compound & symmetry & case & functional & remark & result \\
\hline
cubic Hf2MoPd(110) surface & Fm-3m & slab: large & r²SCAN & - & adsorption energy of H by r2SCAN -1.12 eV; adsorption energy of S by r2SCAN -3.10 eV; adsorption energy of H less that of S by r2SCAN 1.98 eV \\
orthorhombic Hf4Rh5Ir(100) surface & Cmmm & slab: large & r²SCAN & - & adsorption energy of H by r2SCAN -0.898 eV \\
monoclinic Zr5NbC6 & C2/m & - & r²SCAN & - & adsorption energy of H by r2SCAN -0.41 eV \\
Mn2Al3Si2 & Cm & (001) surface & r²SCAN & - & adsorption energy of H by r2SCAN -0.70 eV; adsorption energy of N by r2SCAN -2.17 eV; adsorption energy of H less that of N by r2SCAN 1.47 eV \\
Mn4FeGe & Cmmm & (010) surface & r²SCAN & - & adsorption energy of H by r2SCAN -0.45 eV; adsorption energy of Cl by r2SCAN -2.02 eV; adsorption energy of H less that of Cl by r2SCAN 1.58 eV \\
hexagonal Sr3FeN3(0001) surface & P6_3/m & - & r²SCAN & - & adsorption energy of H by r2SCAN -0.97 eV; adsorption energy of NH2 by r2SCAN -1.39 eV; adsorption energy of H less that of NH2 by r2SCAN 0.42 eV \\
C15 TaBe2(111) surface & - & - & r²SCAN & - & adsorption energy of H by r2SCAN -1.01 eV; adsorption energy of OH by r2SCAN -1.854 eV; adsorption energy of H less that of OH by r2SCAN 0.84 eV \\
tetragonal Ru3Si(102) surface & P4/mmm & - & r²SCAN & - & adsorption energy of H by r2SCAN -0.752 eV \\
Nd3SbSe2 & Immm & (010) surface & r²SCAN & - & adsorption energy of H by r2SCAN 0.23 eV; adsorption energy of NH2 by r2SCAN -0.66 eV; adsorption energy of H less that of NH2 by r2SCAN 0.89 eV \\
hexagonal Ni2HfSb(10-12) surface & P6_3/mmc & - & r²SCAN & - & adsorption energy of H by r2SCAN -0.60 eV; adsorption energy of S by r2SCAN -2.25 eV; adsorption energy of H less that of S by r2SCAN 1.65 eV \\
Ho3Pt2Ga9 & Immm & - & r²SCAN & −0.58 eV on another face & adsorption energy of H by r2SCAN -0.36 eV \\
LaCo3Ga2 & P6/mmm & (20-21) surface & r²SCAN & - & adsorption energy of H by r2SCAN -0.87 eV; adsorption energy of O by r2SCAN -1.58 eV; adsorption energy of H less that of O by r2SCAN 0.71 eV \\
β-Mn-type Mo3Al2C(110) surface & - & - & r²SCAN & - & adsorption energy of H by r2SCAN -0.90 eV; adsorption energy of S by r2SCAN -2.66 eV; adsorption energy of H less that of S by r2SCAN 1.76 eV \\
orthorhombic Hf2TaC3(010) surface & Pnma & - & r²SCAN & - & adsorption energy of H by r2SCAN -0.089 eV \\
tetragonal Co3Pd5(001) surface & P4/mmm & - & r²SCAN & - & adsorption energy of H by r2SCAN -0.56 eV; adsorption energy of S by r2SCAN -2.49 eV; adsorption energy of H less that of S by r2SCAN 1.93 eV \\
hexagonal YPd6Si4(20-21) surface & P-6m2 & - & r²SCAN & - & adsorption energy of H by r2SCAN -0.62 eV; adsorption energy of S by r2SCAN -1.811 eV; adsorption energy of H less that of S by r2SCAN 1.19 eV \\
orthorhombic Hf4AlC2(001) surface & Cmcm & - & r²SCAN & - & adsorption energy of H by r2SCAN -1.49 eV \\
tetragonal TiTaCu2(001) surface & P4/nmm & slab: large & r²SCAN & - & adsorption energy of H by r2SCAN -0.125 eV \\
tetragonal Pd5SbSe(001) surface & P4/mmm & - & r²SCAN & - & adsorption energy of H by r2SCAN -0.28 eV; adsorption energy of CO by r2SCAN -1.005 eV; adsorption energy of H less that of CO by r2SCAN 0.73 eV \\
NaCl-type HfC(100) surface & - & - & r²SCAN & - & adsorption energy of H by r2SCAN -0.516 eV \\
rhombohedral Hf2Ti2N3(10-17) surface & R-3m & slab: large & r²SCAN & - & adsorption energy of H by r2SCAN -1.38 eV; adsorption energy of S by r2SCAN -3.66 eV; adsorption energy of H less that of S by r2SCAN 2.28 eV \\
monoclinic NiRhTe4(100) surface & C2/m & - & r²SCAN & - & adsorption energy of H by r2SCAN 0.37 eV; adsorption energy of O by r2SCAN 1.63 eV; adsorption energy of H less that of O by r2SCAN -1.26 eV \\
rhombohedral CuGeAsTe(11-20) surface & R3m & slab: large & r²SCAN & - & adsorption energy of H by r2SCAN -0.43 eV \\
orthorhombic YNiGa(101) surface & Pnma & - & r²SCAN & - & adsorption energy of H by r2SCAN -0.92 eV; adsorption energy of N by r2SCAN -1.57 eV; adsorption energy of H less that of N by r2SCAN 0.65 eV \\
monoclinic Ni13Ga9 & C2/m & - & r²SCAN & - & adsorption energy of H by r2SCAN -0.90 eV \\
rhombohedral Ti5CN4(10-110) surface & R-3m & - & r²SCAN & - & adsorption energy of H by r2SCAN 0.16 eV; adsorption energy of OH by r2SCAN -1.039 eV; adsorption energy of H less that of OH by r2SCAN 1.20 eV \\
tetragonal Ta2CN & P4/mmm & - & r²SCAN & - & adsorption energy of H by r2SCAN -0.512 eV \\
tetragonal HfCuGe(112) surface & I4/mmm & - & r²SCAN & - & adsorption energy of H by r2SCAN -0.404 eV \\
YFeSi2 & P21/m & (111) surface, slab: large & r²SCAN & - & adsorption energy of H by r2SCAN -0.33 eV; adsorption energy of N by r2SCAN -1.39 eV; adsorption energy of H less that of N by r2SCAN 1.06 eV \\
Heusler Cu2TiIn(110) surface & Fm-3m & slab: large & r²SCAN & - & adsorption energy of H by r2SCAN -0.76 eV \\
η2-CuAl & - & - & r²SCAN & - & adsorption energy of H by r2SCAN -0.208 eV \\
tetragonal Fe2ReAl(102) surface & P4/mmm & - & r²SCAN & - & adsorption energy of H by r2SCAN -0.89 eV; adsorption energy of S by r2SCAN -3.02 eV; adsorption energy of H less that of S by r2SCAN 2.13 eV \\